First-principles data

According to r2SCAN on HSE06 geometries, a Co interstitial in sapphire (aluminum(III) oxide) (charge +2, spin 3/2, about Ci symmetry, nucleus: O with 4 Al at 1.90 to 2.08 Å and 1 Co at 1.99 Å, 1.99 Å from the atom with the most spin, mean of 4 alike) (remark: in a test radical the isotropic part was over 25% off the all-electron value) has a ¹⁷O isotropic hyperfine coupling constant of -16.1 MHz and an axial component of the ¹⁷O hyperfine tensor, (A∥ − A_iso)/2 of -4.25 MHz.
According to HSE06 on r2SCAN+rVV10 geometries, wurtzite GaN co-doped with Mg (8.33% of cation sites) and Si (8.33% of cation sites) (film orientation (0001), +2% biaxial strain, single quasi-random Ga40Mg4Si4N48 supercell, lowest unconstrained path located for switching 48 formula units) has a calculated bandgap energy (at the transition state) of 2.9 eV.
According to r²SCAN, Pd at the Mo(110)/α-quartz SiO2(0001) coincidence interface with O-terminated SiO2 (most favorable segregation site, 1 solute per 1.19 nm², supercell with 17:6 surface cells, rotation angle 4.7°, in-plane strains in SiO2 of -0.9% and -4.3%) (remark: an idealized interface, with no sites tried inside the SiO2; the partner has distorted) has a r_min(Pd–Mo) measured from the solute of 2.62 Å, a r_min(Pd–O) measured from the solute of 3.14 Å, a r_min(Pd–Si) measured from the solute of 3.49 Å, a net Bader charge of the Pd solute of -0.59 e and a Voronoi polyhedral volume of the Pd solute atom of 17.1 Å^3.
According to r²SCAN, SrF2 (strontium difluoride) in Fm-3m (C1 fluorite lattice, fully relaxed shear along [100] on the (001) plane) (remark: past the first instability in r2SCAN) has a shear stress based on instantaneous area at a shear strain γ of 49% of 9.62 GPa.
According to HSE06-D3(BJ)//r2SCAN+rVV10, the reaction O-Ge(OEt)3* + Sb(SiMe3)3 → O-Ge(OEt)2(Sb(SiMe3)2)* + SiMe3(OEt) (ligand swap with a co-reactant; following O-H* + Ge(OEt)4 → O-Ge(OEt)3* + EtOH; the grafted Ge is bonded to one O of the surface) on α-cristobalite SiO2(101) with 4.9 single silanols per nm² (1.63 nm² cell) (remark: not checked against measurements) has an Ea (relative to the adsorbed state) of 1.40 eV, an apparent barrier referenced to separated reactants of 0.49 eV, an Ea,rev (from adsorbed products) of 2.47 eV and an overall reaction barrier, maximum energy rise from any state to a subsequent state, including product desorption of 1.40 eV.
At the PBE0-D3(BJ)/SMD//B3LYP-D4 level, the aqueous oxidation of the Si-H bond of Si-H at a corner of a ten-atom cage cut from silicon and capped with H, as on a (111) face (a cluster model of silicon) by H2SO5 (one-step oxidation mechanism, with 3 additional explicit waters, etchant as a preformed complex at 1 M) (remark: this method missed its lab check) shows a Gibbs energy change ΔG for forming the prereaction complex from the separated reactants at 25 °C of 25.4 kJ mol⁻¹, a ΔG‡ relative to separated reactants for Si-O bond formation, H-O bond formation, Si-H bond breaking, O-O bond breaking and H transfer, 25 °C of 100.8 kJ mol⁻¹ and a relative Gibbs energy of the post-reaction complex (25 °C, separated reactants as zero) of -394.6 kJ mol⁻¹.
According to r²SCAN, platinum impurity atoms dissolved in HfC (hafnium(IV) carbide) in Fm-3m (Δμi ≤ 0 and vacancy E_f ≥ 0 as the only bounds on the rich limits, no limits from other compounds) (remark: this method missed its lab check) has an equilibrium activation energy Q for diffusion via C vacancies in the Hf-rich limit, measured from its lowest-energy site of 3.88 eV and an equilibrium activation energy Q for diffusion via C vacancies in the C-rich limit, measured from its lowest-energy site of 6.27 eV.
According to r²SCAN, tetragonal WSi2(110) ∥ 3C-SiC(111) (Si-terminated) coincidence interface with Co on an W site (substituting on the most open W site, one solute atom per 0.71 nm², matched at 4:9 surface cells, rotated by 0.2°, SiC strained by -1.7% and -2.5%) (remark: not checked against measurements; an idealized interface, with no sites tried inside the SiC) has a solute segregation energy, referenced to a substitutional site in bulk WSi2 (negative values favour segregation) of -1.38 eV.
At the GGA-PBEsol level, the band of the Ge-O stretch of OH bonded to Ge (4 modes per cell) at the reacting site before the step O-H* + HfCl4 → O-HfCl3* + HCl on Ge(100)-(2×1), with one OH and one H on each dimer, and every OH on the same side of the row (1.3 nm² cell) shows a harmonic freq. (intensity-weighted avg.) of 642 1/cm.
According to LAK on r2SCAN geometries, an O atom (bonded to 3 In and 1 Zn; 3.20 Å from the defect) at an O vacancy holding two H (charge 0; as two H on metals; the missing O was bonded to 4 In; nearest metals In at 1.7 Å, In at 2.4 Å, In at 2.4 Å, In at 2.8 Å and Zn at 3.7 Å) in indium zinc oxide (amorphous, 2 In per 1 Zn) (remark: such values missed their lab check; a learned potential made the glass; includes a lasting rearrangement of the glass) has a ¹⁷O C_Q of 1.54 MHz.
According to HSE06 (partly with r2SCAN force constants) + T-matrix and Boltzmann transport, an Au-for-Ge substitution in zinc-blende Ge0.5Si0.5 (ordered model, q = +1, n_def = 1×10²⁰ cm⁻³, without phonon-carrier scattering) (remark: the same calculation in r2SCAN missed its lab check on dopants that give free carriers; rough, as its electronic state depends on the k-points; the real, disordered material conducts heat much less well; rough, as an atom is too loosely held to be harmonic; the force constants are rough) has a defect contribution to the mean phonon scattering rate at 0.5 THz of 42 ns⁻¹, a defect contribution to the mean phonon scattering rate at 1 THz of 120 ns⁻¹, a defect contribution to the mean phonon scattering rate at 1.5 THz of 55 ns⁻¹, a defect contribution to the mean phonon scattering rate at 2 THz of 270 ns⁻¹, a defect contribution to the mean phonon scattering rate at 3 THz of 110 ns⁻¹ and a defect contribution to the mean phonon scattering rate at 4 THz of 100 ns⁻¹.
At the r²SCAN level, Hf at the coincidence interface of Ru(0001) with Ti-terminated TiN(111) (most stable site, one solute atom per 1.01 nm², matched at 16:13 surface cells, rotated by 13.9°, TiN strained by 0.3% and 0.3%) (remark: an idealized interface, with no sites tried inside the TiN) shows a r_min(Hf–Ru) measured from the solute of 2.63 Å, a net Bader charge of the Hf solute of 1.63 e, a magnetic moment of the Hf solute (Hirshfeld) of 0.00 μ_B and a Voronoi polyhedral volume of the Hf solute atom of 14.6 Å^3.
According to r²SCAN, an O atom (bonded to 3 In and 1 Ga at 1.89 to 2.37 Å) in amorphous multicomponent oxide with In, Ga and Zn cations in a mole ratio of 3:2:1 (non-defective cell, melt-quench realization 7) (remark: such values missed their lab check; a learned potential made the glass) has a ¹⁷O C_Q of 3.70 MHz and an asymmetry parameter η of the electric field gradient tensor of 0.81.
According to optB86b-vdW on r2SCAN geometries, Cu diffusion via vacancies in RhAl (rhodium aluminide) in Pm-3m (Rh-substitutional, in a pair with V_Rh, rich limits at Δμi = 0 or zero vacancy formation energy, whichever is reached first, without other compounds) (remark: the same calculation in r2SCAN missed its lab check; an upper bound; diffusion in real samples may be far faster) has a Q with thermal equilibrium vacancies (Rh-rich limit) of 4.95 eV and a Q with thermal equilibrium vacancies (Al-rich limit) of 3.22 eV.
According to r2SCAN+rVV10, OH adsorbed on GaAs(100)-(2×2), ending in As dimers with one H each (coverage 0.78 per nm², intact) (remark: not checked against measurements; at best metastable, as a reacted form is lower in r2SCAN+rVV10; a bond of the surface opens) has an E_ads (negative for stable adsorption) of -2.32 eV.
According to r2SCAN+rVV10, an isolated Ni adatom on a freestanding 2H-phase WS2 monolayer biaxially stretched by 2% (remark: such values missed their lab check) has an E(+/0) - E_VBM of -0.16 eV, an E_CBM - E(+/0) of 1.63 eV and a CTL (+1/0) w.r.t. vacuum of -5.97 eV.
At the r²SCAN level, a Br interstitial in TaN (tantalum(III) nitride) in P-62m (lowest-energy site, Br kicks out N and occupies its site, Br coordinated by 5 Ta and 4 N, host N displaced off-lattice) shows a shortest Br-Ta interatomic distance of 2.28 Å, a shortest Br-N interatomic distance of 2.55 Å and a distance from Br to the nearest ideal N lattice site (vacant) of 0.29 Å.
At the rev-vdW-DF2 level, Hf(N(CH3)2)4(NH2) on Hf/N-terminated HfN(100) shows an adsorbate net charge from Bader charge analysis of -1.10 e, a Δφ on adsorption at 1.54 nm² per adsorbate of -0.13 eV and a highest harmonic vibrational frequency of the adsorbate of 3452 1/cm.
According to DD-r2SCAN, an Ag-for-Ti substitution in tetragonal strontium titanium trioxide in I4/mcm (total magnetic moment 2 μB for q = -1 and 1 μB for q = -2) (remark: depends on the cell's size; may include a distortion of the host itself; such values missed their lab check) has a vertical emission energy for radiative capture of an electron by the defect in charge state -1 of 0.89 eV, a vertical photoionisation energy for electron release from charge state -2 of 2.95 eV, a vertical luminescence energy for valence-band hole capture, initial defect charge -2 of 0.80 eV and a vertical photoionization energy for hole emission from charge state -1 of 2.86 eV.
According to r2SCAN+rVV10, wurtzite ZnO with Be on 8.33% of the cation sites ((0001) film at -1% biaxial strain, one quasi-random Zn44Be4O48 cell) has an average bond length lav of Be of 1.682 Å and an average bond length lav of O of 1.915 Å.
According to harmonic transition-state theory on RPBE//rev-vdW-DF2, CH3CH(CH3)OH* dissociation to CH3CH(CH2)OH* + H* on CH2CHCHCH2/Mo(110) with 1.8 CH2CHCHCH2 species/nm² (surface cell area 1.12 nm²) (remark: the layer has a lower arrangement that the search missed; any barrier to entering the layer is left out; may be too fast, as any rise to the separated fragments isn't counted) has a log10 of the reactive uptake coefficient at 300 °C, excluding site blocking by the layer of -12.8.
At the PBEsol on HSE06 geometries level, a Ge dangling bond (backed by two Si and one Ge) (charge +1; 1.8 Å into the Si0.75Ge0.25 from the interface; nearest its centre are Ge at 0.0 Å, Si at 2.3 Å and Ge at 2.4 Å) in a stack of SiO2/Si0.75Ge0.25(001) with the substrate at its relaxed lattice constant (remark: atoms' shifts narrowly missed their lab check; one small model of the interface; the alloy is an ordered stand-in) shows a defect-induced initial-state Si 2p core-level shift for one atom 3.2 Å from the defect center of 0.57 eV, a defect-induced initial-state O 1s core-level shift for one atom 3.2 Å from the defect center of 0.39 eV, a defect-induced initial-state Si 2p core-level shift for one atom 3.6 Å from the defect center of 0.36 eV, a defect-induced initial-state O 1s core-level shift for one atom 3.7 Å from the defect center of 0.24 eV, a defect-induced initial-state Si 2p core-level shift for one atom 3.7 Å from the defect center of 0.32 eV and a defect-induced initial-state Ge 2p core-level shift for one atom 3.8 Å from the defect center of 0.35 eV.
At the LDA on r2SCAN+rVV10 geometries level, the Mo/o-HfO2/Mo stack in short circuit ((001)-oriented Pca2_1 film, (110)-oriented metal) (8 cation planes thick, bcc Mo strained to fit the film, abrupt single-domain model, polarization counted from cubic fluorite, with 1/2 N added for each outermost cation at its top interface, at the bottom electrode) (remark: the same calculation in r2SCAN+rVV10 missed its lab check; includes any change in the interface's bonding) shows an electron barrier with polarization pointing away from the electrode minus that with it pointing toward the electrode of -0.45 eV.
According to r2SCAN ΔSCF, a Ti atom (bonded to 1 H at 1.96 Å, 1 O at 2.04 Å, 1 C at 2.12 Å and 3 Al at 2.73 to 3.21 Å; bonded to the added H; in the electrode's outer plane) at interstitial H (0.9 Å outside the electrode's outer plane) in a stack of amorphous HfO2 layer between (001)-oriented Ti3AlC electrodes (remark: atoms' shifts narrowly missed their lab check; one small model of the interface; the stack's own moments are left out) has a Ti 2p3/2 core-electron binding energy (CEBE) from the Fermi level, with one-line calibration to experiment of 454.65 eV and a Ti 2p core-level shift relative to the mean binding energy inside the defect-free electrode of 0.43 eV.
At the TASK level, missing O atom with N added, near the boundary of amorphous SiO2 on amorphous InGaZnO4 (z = 3.3 Å into amorphous InGaZnO4, with z = 0 at interface 1) (remark: one site in one model; a metastable level in HSE06; the glass itself may hold the carrier; the passivant doesn't stay bonded at the defect; includes a wider rearrangement of the stack; an unsure charge correction; the same calculation in HSE06 missed its lab check) shows a thermodynamic charge-state transition energy (+5/+4) measured from the valence band top of amorphous InGaZnO4 of 2.46 eV.
According to harmonic transition-state theory on rev-vdW-DF2, the reaction Rh(Me-amd)(CO)2* → Rh(CH3NC(CH3)NCH2)(CO)2* + H* on Rh(111) precovered with 11.4 Al per nm² (1.57 nm² cell, Me-amd: N,N'-dimethylacetamidinate) (remark: this method missed its lab check on clean surfaces' barriers; the surface itself rearranges; the layer rearranges into a higher form than its reference, and a lower one may exist; an adsorbed state may be short-lived; it may split as it lands; the layer has a lower arrangement that the search missed; the search may have missed a lower arrangement of the layer; may be too fast, as any rise to the separated fragments isn't counted) has a log10(k1/s⁻¹), forward step, T = 200 °C of 4.6, a log10(k1/s⁻¹), forward step, T = 300 °C of 6.1 and a log10(k1/s⁻¹), forward step, T = 400 °C of 7.1.
According to HSE06 (partly with r2SCAN force constants) + T-matrix and Boltzmann transport, a La-for-In substitution in wurtzite indium mononitride in P6_3mc (uncharged defects, mean over crystal directions) (remark: the same calculation in r2SCAN missed its lab check) has a defect density required to reduce the lattice thermal conductivity by 10% at room temperature of 9.9e+18 per cm³ and a defect density required to reduce the lattice thermal conductivity by 50% at room temperature of 1.5e+20 per cm³.
According to HSE06 on r2SCAN geometries, an O atom (neighbours Ga at 1.86 Å (which has 5 O), Ga at 1.87 Å (3 O), Ga at 1.87 Å (4 O); 2.99 Å from the defect) at an O vacancy with one H 2.3 Å away (charge 0; as H on metal; the missing O was bonded to 3 Ga; the metals nearest to the vacant site are Ga at 1.8 Å, Ga at 2.0 Å, Ga at 2.2 Å, Ga at 3.1 Å and Zn at 3.4 Å) in gallium zinc oxide (amorphous, 5 Ga per 1 Zn) (remark: not checked against measurements; a learned potential made the glass; this form is never the stable one in HSE06) has an isotropic component of the ¹⁷O hyperfine tensor of -50.0 MHz, a smallest-magnitude ¹⁷O A-tensor principal component of -42.5 MHz, a ¹⁷O hyperfine tensor eigenvalue of second-largest magnitude of -43.0 MHz and a ¹⁷O HFC tensor principal value of greatest magnitude of -64.4 MHz.
At the HSE level, interstitial O near the interface of amorphous HfO2 on amorphous Al2O3 (1.7 Å into the amorphous Al2O3 from interface 1, bonded to 2 Al + 1 Hf at charge +2, bonded to 3 Al at charge -2) (remark: one site in one model; includes a wider rearrangement of the stack; its depth differs with its charge; this method missed its lab check) shows a disproportionation energy U_eff for 2 D^q → D^(q+1) + D^(q−1), q = -1 of -0.86 eV.
According to r2SCAN with half a core hole, an O atom (neighbours Ga at 1.80 Å (which has 4 O), Zn at 1.89 Å (4 O), Zn at 1.98 Å (4 O)) in gallium zinc oxide (amorphous, 1 Ga per 5 Zn) (defect-free quenched configuration #3, spectral broadening 1 eV, measured ZnO peak used as the energy calibration standard) (remark: such values missed their lab check; a learned potential made the glass) has an oxygen K-edge XAS onset (0.25 Mb cross-section threshold) of 532.12 eV, a center of mass of the O K-edge XAS spectrum between 528 and 548 eV of 538.96 eV, an O K-edge XAS peak position (1st of 2 peaks) of 536.4 eV and an O K-edge absorption peak energy (2nd of 2 peaks) of 544.5 eV.
According to HSE06-D3(BJ)//r2SCAN+rVV10, the etch step *OH + *OH → *O + H2O(g) (H2O forming from OH and a neighbouring OH; once the site has reacted with 2 HCl) on clean (111) face of Y2O3 in the bixbyite structure (1.94 nm² surface cell) (remark: not checked against measurements; the initial surface may have a lower form) has a reaction energy to separated products of 3.43 eV and an E(adsorbed products) − E(reactants), before desorption of 2.13 eV.
According to r2SCAN with HSE06 band edges, a Bi-for-Ga substitution in ordered Ga0.875Al0.125As in F-43m (ordered alloy, Wyckoff position 4a, coordinated by 4 As at an average distance of 2.46 Å) has a zero-phonon line (ZPL) for hole capture at q = 0 of 0.83 eV.